{"compound": "(101)-oriented α-cristobalite SiO₂ with a single-silanol surface concentration of 4.9 × 10¹⁴ cm⁻²", "system": "O atom (in C5H5MgO3; bonded to C and O; accepting an H bond from O; one of 2 alike) of the adsorbed product of the step O-Mg(C5H5)* + O3 → O-Mg(C5H5O3)* (earlier: MgCp2 binds at O-H and loses Cp as CpH), areal coverage of 0.61 per square nanometer", "method": "r2SCAN ΔSCF on r2SCAN+rVV10 geometries", "remark": "its lab check passed, but had no case like this; the product may have lower forms; less sure, as electrons probably drifted into a level that the hole pulls down", "O 1s binding energy (referenced to the vacuum level of the adsorbate-free surface, calibrated to one measured line) [eV]": 538.20, "binding energy offset of the oxygen 1s photoemission peak from the substrate's own peak [eV]": 0.23, "core-hole screening contribution to the O 1s BE shift relative to the substrate signal [eV]": -0.91}
{"compound": "amorphous HfO2 with 6.7 OH per nm²", "system": "surface O atom (bonded to Hf, and to Ti of the adsorbate; 0.1 Å below the adsorbate-free surface's top heavy atom) beside the adsorbed product of the step O-H* + Ti(OiPr)4 → O-Ti(OiPr)3* + iPrOH, coverage 0.84 per nm²", "method": "HSE06 ΔSCF on r2SCAN+rVV10 geometries", "remark": "its lab check passed, but had no case like this; one small patch, and a learned potential made the glass; the product may have lower forms", "O 1s binding energy (referenced to the vacuum level of the adsorbate-free surface, calibrated to one measured line) [eV]": 534.46, "binding energy offset of the oxygen 1s photoemission peak from the substrate's own peak [eV]": 0.11}